Simulation summary

Task: estimate the RPBE result for Ag diffusion along the Σ3 (111)[1-10] symmetric tilt grain boundary in fcc Cu (remark: the same calculation in r2SCAN missed its lab check).
Answer: segregation energy from its most stable site in bulk Cu (negative if bound) 0.00 eV

Task: estimate the LAK on r2SCAN geometries result for a Zn atom (bonded to 4 O; 2.47 Å from the defect) at interstitial H (charge +1; as a hydroxyl; nearest metals Zn at 2.5 Å, Zn at 2.5 Å, Zn at 2.6 Å, Ga at 3.1 Å and In at 3.6 Å) in amorphous In-Ga-Zn-O (In:Ga:Zn = 1:3:6) (remark: such values missed their lab check; a learned potential made the glass; includes a lasting rearrangement of the glass; the sign means little, as η is near 1).
Answer: quadrupole coupling C_Q of ⁶⁷Zn -25.5 MHz

Task: estimate the r2SCAN-D4//ωB97X-D3(BJ) result for the gas-phase dissociative ionization e⁻ + Te(SMe)2 → Te(SMe) + SMe⁺ (rearranged) + 2 e⁻ (remark: not checked against measurements).
Answer: thermochemical threshold energy at 0 K 10.01 eV

Task: estimate the rev-vdW-DF2 result for conversion of surface-bound cyclo[C(CH₂O)CHCHCHCH] to cyclo[C(CHO)CHCHCHCH] by O adatoms, with OH* as co-product, on Pt(111).
Answer: C-H distance in the transition state (breaking bond) 1.29 Å, H-O distance in the transition state (forming bond) 1.30 Å, magnitude of the transition state's imaginary frequency (rigid slab) 1172 cm-1, net Bader charge on the adsorbate in the transition state -0.70 e and zero-point correction to the forward barrier -0.16 eV